First-principles data

NiCl2(10-14), reaction Ni(N2H4)* + 2 Cl* → Ni vacancy + NiCl2(N2H4)(g) at a top Ni atom (originally bonded to 5 Cl), 1.44 nm² cell by RPBE//r2SCAN+rVV10 (remark: not checked against measurements) => energy change on desorption of the etch product 1.25 eV
P + Lu system (two neutral atoms in free space), lowest state found, classical two-body scattering using the repulsive portion of V(R), COM collision energy by scalar-relativistic r2SCAN (remark: not checked against measurements) => momentum transfer cross-section σ_mt at a collision energy of 100 eV 3.94 Å², momentum transfer cross-section σ_mt at a collision energy of 300 eV 2.42 Å², momentum transfer cross-section σ_mt at a collision energy of 1000 eV 1.26 Å², momentum transfer cross-section σ_mt at a collision energy of 3000 eV 0.645 Å²
4H-SiC [No. 186], La replacing Si, 4H polytype, quasicubic silicon site, -1 charge state by PBEsol (remark: from a small supercell, whose images affect the defect strongly) => lanthanum–carbon distance for the 3 closest carbon neighbors 2.28 angstrom, La–C bond-stretching force constant (3 nearest C neighbours) 10.7 eV/Å², 4th shortest La–C interatomic distance 2.32 angstrom, bond-stretching force constant k between La and its 4th closest C atom 9.1 eV/Å²
CsCl-type CaHg [Pm-3m], r2SCAN structure by LAK + Boltzmann transport with a constant mean free path (remark: the same calculation in r2SCAN missed its lab check; the mean Hall coefficient's sign depends on the scattering that is assumed) => ordinary R_H (295 K, B → 0) 0.368 ×10⁻¹⁰ m³/C
HfZrO4 [Pc], Cu on Hf's site, polar orthorhombic phase, Hf and Zr in alternate (001) planes, charge 0, spin 3/2, about C1 symmetry, nucleus: Cu with 6 O at 1.96 to 2.17 Å, part of the defect and with the most spin by HSE06 (remark: not checked against measurements; a lower, rearranged state exists) => ⁶³Cu quadrupole coupling constant C_Q -8.98 MHz, EFG asymmetry (V_xx − V_yy)/V_zz 0.65
H at an interstitial site in amorphous In-Ga oxide (In:Ga = 1:5 at. ratio), realization no. 4 of the 180-atom cell by HSE06 (relaxed in HSE06) + transition-state theory with r2SCAN prefactors (remark: a learned potential made the glass; the activation energy is too high, to judge by measurements) => E_a of defect diffusion in charge state +1, 100–400 °C 1.31 eV, log10 of the pre-exponential factor of the diffusion coefficient in cm²/s, q = +1, from 100 to 400 °C -1.1
gas-phase dissociative ionization e⁻ + TiCl2(NMe2)2 → TiCl2(NMe2) + NMe2⁺ + 2 e⁻ by r2SCAN-D4//ωB97X-D3(BJ) (remark: not checked against measurements; a ground state's spin is unsure; the ion is taken intact, though it has a lower isomer) => thermochemical threshold at 0 K 11.81 eV
bare Mo(110), intact adsorbed HfCp2Cl2, coverage 0.89 per nm² by r2SCAN on r2SCAN+rVV10 geometries (remark: at best metastable, as a reacted form is lower) => WF after adsorption 2.98 eV
HfO₂ (polar orthorhombic Pca2₁) doped with Ca on 3.12% of the cation sublattice and charge-balanced by vacancies on 1.56% of O sites, uniform cation-plane-crossing switching path through Pbcm (oxygen crosses), (111) film, ε_biax = -2%, one quasirandom Hf₃₁CaO₆₃ cell by r2SCAN+rVV10 (remark: this method missed its lab check; real films switch at far lower fields) => intrinsic coercive field from the maximum slope of the switching path, forward 17.9 MV/cm, intrinsic coercive field from the maximum slope of the switching path, backward 20.6 MV/cm
gas-phase dissociative ionization e⁻ + MgH(NMe2) → Mg(NMe2)⁺ + H + 2 e⁻ by B2GP-PLYP-D3(BJ)//ωB97X-D3(BJ) (remark: not checked against measurements; a ground state's spin is unsure) => thermochemical threshold at 0 K 9.71 eV
the gas-phase reaction SnF2(OH)2 → SnF2(OH) + OH by PBE0-D3(BJ) (remark: not checked against measurements) => enthalpy of bond dissociation at 298 K 347.5 kJ mol⁻¹, entropy of reaction, ΔS_rxn (T = 298 K, P = 1 bar) 157 J/(mol K)
cubic TaN [No. 225], under [111] uniaxial tensile stress by r2SCAN (remark: in r2SCAN the structure is unstable, or nearly so, even before it's strained) => energy relative to the unstrained structure at 60% tensile strain 2075.1 meV per atom
Mg(EtCp)2 adsorbed on α-cristobalite SiO2(101) with 4.9 single silanols per nm², molecularly adsorbed at 0.61 per nm² by r2SCAN+rVV10 => sum of the net atomic Bader charges over the adsorbate 0.07 e, vacuum-level change caused by the adsorbate 0.18 eV
gas-phase reaction InMe2(OMe) → InMe(OMe) + Me by a collision-limit estimate on r2SCAN-D4//PBE0-D3(BJ) (remark: not checked against measurements) => log10(k∞,max/s⁻¹) at 200 °C -7.0, log10(k∞,max/s⁻¹) at 300 °C -2.5, log10(k∞,max/s⁻¹) at 400 °C 0.6
a free-standing (100) film of 6 cation layers cut from brookite (Pbca) TiO2, indexed on a 9.2 × 5.4 × 5.1 Å cell, in-plane lattice relaxed, with areas as cut, bare by one-shot HSE06 on r2SCAN+rVV10 orbitals and geometries (remark: not checked against measurements; these methods wrongly put other TiO2 phases below rutile) => energy difference ΔE relative to the bulk tetragonal rutile (P42/mnm) phase 221.0 meV per cation, E_rel of the parent bulk (ref. bulk rutile, P42/mnm) -42.7 meV per cation
initially bare Si0.5Ge0.5(100), with buckled dimers (p(2×2)), after adsorbing 1.6 HCl per nm², 1.23 nm² surface cell by r2SCAN+rVV10 (remark: from a provisional projection; one random arrangement of the alloy) => mean H-Ge ICOHP for added H bonded to 1 Ge -6.09 eV, mean ICOBI per H–Ge bond, added H with 1 Ge neighbors 0.94